First-principles data

compound & case & functional & remark & segregation energy, E_seg, with the solute at an interstitial site in bulk CuAl2 as reference (negative for attraction) [eV] \\
\hline
interstitial B at the coincidence interface of Al-terminated θ-CuAl2(001) with N-terminated WC-type TaN(0001) & most stable interstitial site that displaces no host atom, one solute atom per 1.08 nm², matched at 3:15 surface cells, rotated by 15°, TaN strained by 0.1% and -3.7% & DFT-r2SCAN & not checked against measurements; an idealized interface, with no sites tried inside the TaN & -0.43 \\